Simulation summary

## ordered Hf₀.₂₅Zr₀.₇₅C (space group Pm3̄m)
r2SCAN+rVV10 results
remark: doubtful: it includes the strain energy of another functional's geometry
mixing enthalpy with respect to Fm3̄m HfC and Fm3̄m ZrC: 4.456 meV per atom